Calculated properties

compound & space group & system & functional & γ$_{surf}$ [J m-2] \\
\hline
SrVF5 & P21/c & (010) surface, ending in half a plane of F over F & r²SCAN+U & 0.5 \\
cobalt aluminum silicide Co$_3$Al$_2$Si & No. 123 & (100)-oriented surface, terminated by half a layer of Al$_2$Si, with 3 Co beneath & r²SCAN & 2.9 \\
Li$_4$PbO$_4$ (lithium orthoplumbate) & No. 63 & (111)-oriented surface, O-terminated, with 3 Li beneath & r²SCAN & 1.0 \\
Ca2FeReO6 & P21/c & (010) surface, ending in half a plane of O over half a plane of O, Ca, O, FeRe, O, Ca, 2 O, 2 O and Ca & r²SCAN & 1.0 \\
2H-AgFeO2 & P63/mmc & (11-20) surface, ending in half a plane of AgFeO2 over AgFeO2 & r²SCAN+U & 1.0 \\
barium titanium selenide Ba$_2$TiSe$_4$ & No. 11 & (001)-oriented surface, Ba-terminated, with Se beneath & r²SCAN+rVV10 & 0.5 \\
C$_6$H$_5$Br$_3$Se(010) surface & No. 15 & terminated by half a layer of Br, with 2 Se beneath & r²SCAN+rVV10 & 0.2 \\
strontium gallium rhodium oxide Sr$_3$GaRhO$_6$ & No. 167 & (01$\bar{1}$2)-oriented surface, terminated by half a layer of SrGa, with O beneath & r²SCAN & 1.5 \\
calcium lanthanum rhodium nitride CaLaRh$_2$N$_2$ & No. 115 & (100)-oriented surface, terminated by half a layer of CaLaN, with Rh$_2$N beneath & r²SCAN & 1.6 \\
PuCoAl & Amm2 & (010) surface, ending in Pu over Co & r²SCAN & 1.4 \\
BaSiF6 & R-3m & (10-10) surface, ending in F (out of 3 F) over 2 F (out of 3 F) and BaSi & r²SCAN & 0.4 \\
L12 zirconium trialuminide(110) surface & No. 221 & terminated by half a layer of ZrAl, with 2 Al beneath & r²SCAN & 1.4 \\